DFT results

Formula & System & Method & Remark & Result \\
\hline
bare Co(0001) slab & reaction RuCp2 → C10H9Ru* + H* (by C-H scission; RuCp2 = bis(cyclopentadienyl)ruthenium), cell footprint 0.84 nm² & r2SCAN+rVV10 & - & Bader charge on the reacting Co atom in the transition state 0.04 e; Bader charge on the reacting C atom in the transition state -0.26 e; Bader charge on the reacting H atom in the transition state -0.04 e \\
wurtzite-structure (B4) CoO(0001) with 5.7 bridging OH per nm², standing in for the native oxide of cobalt & reaction Ru(tmm)(CO)3 → C7H5O3Ru* + H* (by C-H scission, and then H2O leaves to the gas; Ru(tmm)(CO)3 = tricarbonyl(trimethylenemethane)ruthenium) at a full inhibitor layer of aniline (bound by aniline + OH* → C6H6N* + H2O; 3.6 per nm²), less one molecule per cell,, cell footprint 1.40 nm² & r2SCAN+rVV10 & an unconfirmed saddle & Bader charge on the reacting Co atom in the transition state 1.21 e; Bader charge on the reacting O atom in the transition state -1.24 e; Bader charge on the reacting C atom in the transition state -0.52 e; Bader charge on the reacting H atom in the transition state 0.53 e \\